Relaxed structures from a DFT study of Si3H8 adsorbed on Si-terminated Mo3Si(110) precovered with 3.7 N(CH3)2 per nm²

They can include metastable forms and reference structures, such as a clean host or a free molecule. Learned potentials proposed many of the starting structures, and made any amorphous part.

A slab (C10H38Mo48N5Si27), relaxed in rev-vdW-DF2 with the first 32 atoms held:
128
Lattice="11.9807 0 0 -3.9936 11.2955 0 0 0 27.5" pbc="T T F"
Si 5.99 0 6
Si 9.984 1.412 6
Si 1.997 2.824 6
Si 5.99 4.236 6
Si -1.997 5.648 6
Si 1.997 7.06 6
Si 5.99 8.472 6
Si -1.997 9.884 6
Mo 0.499 0.706 6.865
Mo 3.494 0.706 6.865
Mo -0.499 3.53 6.865
Mo 8.486 3.53 6.865
Mo 4.493 6.354 6.865
Mo 7.488 6.354 6.865
Mo 0.499 9.178 6.865
Mo 3.494 9.178 6.865
Mo 7.987 0.706 7.729
Mo 5.99 2.118 7.729
Mo 3.994 3.53 7.729
Mo 1.997 4.942 7.729
Mo 0 6.354 7.729
Mo -1.997 7.766 7.729
Mo 7.987 9.178 7.729
Mo 5.99 10.589 7.729
Mo 1.498 2.118 8.594
Mo 10.483 2.118 8.594
Mo 6.489 4.942 8.594
Mo 9.485 4.942 8.594
Mo 2.496 7.766 8.594
Mo 5.491 7.766 8.594
Mo -1.498 10.589 8.594
Mo 1.498 10.589 8.594
Si 11.97 0.009 9.432
Si 3.985 1.401 9.441
Si 7.978 2.844 9.431
Si 0.015 4.22 9.447
Si 4.017 5.653 9.439
Si 7.986 7.059 9.426
Si 0.009 8.467 9.431
Si 3.976 9.891 9.448
Mo 9.401 0.673 10.338
Mo 6.502 0.822 10.305
Mo 5.425 3.451 10.335
Mo 2.614 3.587 10.304
Mo 1.497 6.263 10.334
Mo -1.448 6.413 10.314
Mo -2.54 9.123 10.316
Mo 6.519 9.244 10.315
Mo 1.994 0.676 11.144
Mo -0.039 2.109 11.142
Mo 8.02 4.955 11.131
Mo 5.994 6.392 11.135
Mo 2 9.144 11.127
Mo -0.021 10.582 11.141
Mo 9.982 3.539 11.161
Mo 3.998 7.762 11.173
Mo 0.464 4.897 12.034
Mo 8.45 7.717 11.997
Mo -0.459 7.81 12.001
Mo 4.454 10.538 12.041
Mo 7.508 10.638 12.003
Mo 7.552 2.228 12.176
Mo 3.58 5.026 12.228
Mo 4.444 2.058 12.371
Si 1.958 2.842 12.58
Si 6.016 4.262 12.619
Si 2.028 11.278 12.615
Si -1.955 5.707 12.831
Si 6.045 8.508 12.839
Si 9.984 1.387 12.868
Si 1.975 7.049 12.86
Si -2.047 9.815 12.854
H 7.671 2.003 13.976
H 3.339 5.013 14.064
Si 6.064 2.004 14.365
H -0.163 3.005 14.413
Si 3.566 3.405 14.417
H 3.497 8.977 14.422
H 8.722 3.71 14.532
H 5.305 6.226 14.486
N 10.318 1.544 14.602
N 9.678 5.578 14.553
N 2.016 7.479 14.573
N 6.163 8.143 14.561
N -1.78 10.187 14.554
H 0.592 0.227 14.663
H 0.009 9.086 14.655
H 2.093 3.209 14.827
H 7.657 5.058 14.977
H -1.212 7.307 15.015
H 7.029 10.011 14.974
H 8.853 0.124 15.133
C 8.685 4.662 15.076
H 0.915 5.772 15.131
C 2.706 8.639 15.109
H 2.145 0.901 15.224
C -0.746 2.5 15.194
C 5.663 6.957 15.222
C -0.514 9.895 15.188
H 0.152 10.785 15.187
C -2.473 11.277 15.201
H 6.2 0.85 15.334
H 6.195 3.188 15.301
H 2.029 9.496 15.281
C -1.957 6.645 15.473
C 6.705 9.104 15.502
C 9.45 0.93 15.588
C 1.507 6.579 15.591
H 9.146 7.266 15.738
H 10.7 3.276 15.772
H 6.456 6.489 15.833
H -0.046 1.999 15.889
H 4.83 7.196 15.909
H 8.748 1.666 16.032
H 7.576 8.686 16.041
H 8.868 4.469 16.149
H 3.171 8.39 16.079
H 2.333 6.116 16.168
H -0.662 9.587 16.242
H -2.727 11.018 16.248
H 0.861 7.114 16.311
H 5.945 9.387 16.256
H 10.046 0.504 16.415
H -1.537 6.227 16.408
Si 4.235 3.646 16.69
H 5.293 4.659 16.983
H 4.665 2.314 17.219
H 3 4.048 17.445

A slab (C10H30Mo48N5Si24), relaxed in rev-vdW-DF2 with the first 32 atoms held:
117
Lattice="11.9807 0 0 -3.9936 11.2955 0 0 0 27.5" pbc="T T F"
Si 5.99 0 6
Si 9.984 1.412 6
Si 1.997 2.824 6
Si 5.99 4.236 6
Si -1.997 5.648 6
Si 1.997 7.06 6
Si 5.99 8.472 6
Si -1.997 9.884 6
Mo 0.499 0.706 6.865
Mo 3.494 0.706 6.865
Mo -0.499 3.53 6.865
Mo 8.486 3.53 6.865
Mo 4.493 6.354 6.865
Mo 7.488 6.354 6.865
Mo 0.499 9.178 6.865
Mo 3.494 9.178 6.865
Mo 7.987 0.706 7.729
Mo 5.99 2.118 7.729
Mo 3.994 3.53 7.729
Mo 1.997 4.942 7.729
Mo 0 6.354 7.729
Mo -1.997 7.766 7.729
Mo 7.987 9.178 7.729
Mo 5.99 10.589 7.729
Mo 1.498 2.118 8.594
Mo 10.483 2.118 8.594
Mo 6.489 4.942 8.594
Mo 9.485 4.942 8.594
Mo 2.496 7.766 8.594
Mo 5.491 7.766 8.594
Mo -1.498 10.589 8.594
Mo 1.498 10.589 8.594
Si -0.001 0.01 9.442
Si 3.981 1.396 9.434
Si 7.993 2.84 9.434
Si 4.008 5.66 9.437
Si 7.979 7.05 9.439
Si 0.009 8.474 9.442
Si 3.985 9.885 9.45
Si 0.005 4.228 9.451
Mo 9.434 0.657 10.336
Mo 6.539 0.795 10.308
Mo 5.424 3.441 10.31
Mo 2.562 3.61 10.309
Mo 1.464 6.288 10.337
Mo -1.46 6.41 10.322
Mo -2.54 9.119 10.315
Mo 6.524 9.233 10.321
Mo 2.004 0.703 11.147
Mo 7.992 4.931 11.138
Mo 5.98 6.358 11.148
Mo -0.007 10.594 11.148
Mo -0.009 2.124 11.158
Mo 9.984 3.535 11.157
Mo 3.994 7.763 11.162
Mo 2.005 9.173 11.152
Mo 8.446 7.711 12.005
Mo -0.476 7.815 12.011
Mo 4.478 10.545 12.046
Mo 7.524 10.634 12.006
Mo 4.449 2.05 12.11
Mo 7.537 2.166 12.074
Mo 0.463 4.913 12.053
Mo 3.532 5.006 12.082
Si 6.041 0.056 12.678
Si 2.047 2.894 12.674
Si 5.951 4.167 12.657
Si -1.976 5.681 12.836
Si 1.968 7.056 12.843
Si 6.031 8.488 12.839
Si -2.053 9.815 12.849
Si 10 1.377 12.854
H 3.473 8.956 14.442
H -0.069 2.816 14.465
H 8.701 3.626 14.454
N 9.591 5.527 14.545
H 5.353 6.186 14.48
N -1.76 10.226 14.542
N 10.214 1.584 14.6
N 2.112 7.355 14.577
N 6.159 8.127 14.565
H 0.586 0.224 14.671
H -0.02 9.062 14.668
H 7.579 4.921 14.918
H 2.147 0.997 15.047
C 8.621 4.562 15.024
H 6.941 10.033 14.977
H 0.227 10.788 15.044
H 8.643 0.262 15.076
H 0.972 5.658 15.081
H -1.377 7.291 15.063
C 2.738 8.536 15.144
C 1.561 0.055 15.152
C -0.787 2.459 15.216
C 5.701 6.92 15.221
C -0.485 9.937 15.152
H 2.003 9.329 15.379
C -2.098 6.586 15.496
C 6.641 9.119 15.508
C 9.298 1 15.565
C 1.512 6.482 15.572
H 10.727 3.345 15.683
H 6.514 6.468 15.817
H 8.977 7.162 15.766
H 4.869 7.129 15.918
H 8.653 1.768 16.035
H -0.233 1.921 16.008
H 8.796 4.346 16.094
H 3.254 8.281 16.085
H 7.515 8.744 16.073
H 2.286 6.045 16.232
H 0.796 7.033 16.21
H 5.853 9.382 16.241
H -0.603 9.726 16.232
H -2.595 11.168 16.232
H 9.857 0.497 16.375
H -1.672 6.165 16.426
